DFT results

compound	system	functional	remark	initial-state O 1s binding-energy shift (relative to its element's mean in the defect-free film) [eV]	initial-state O 1s binding-energy shift (relative to the same atom without the defect) [eV]
a-InGaZnO4 (cooling rate 270 K/ps)	O atom (bonded to 1 In, 1 Ga and 1 Zn; to 2 In, 1 Ga and 1 Zn without the defect; 3.10 Å from the defect) at an O vacancy (charge +2; the missing O was bonded to 1 In, 1 Ga and 1 Zn; nearest metals Zn at 2.1 Å, In at 2.5 Å, Ga at 3.0 Å, Ga at 3.1 Å and Ga at 3.5 Å)	DFT-r2SCAN	not checked against measurements; a learned potential made the glass; without the cell's charged background, about 0.2 eV higher per unit of positive charge; with the core hole its sign may differ	0.22	0.32